non-crystalline InGaZnO4 formed by cooling at 270 kelvin per picosecond, O atom (neighbours Ga at 1.82 Å (which has 4 O), Ga at 1.88 Å (4 O), In at 2.28 Å (6 O); 2.59 Å from the defect) at an O vacancy (charge 0; the missing O was bonded to 2 In and 1 Ga; nearest metals In at 1.7 Å, In at 2.1 Å, Ga at 2.4 Å, Ga at 3.1 Å and Ga at 3.4 Å) by HSE06 ΔSCF on r2SCAN geometries (remark: not checked against measurements; a learned potential made the glass; the structure isn't a minimum in HSE06) -> O 1s core-level shift (CLS) from the mean O binding energy in the pristine film 0.70 eV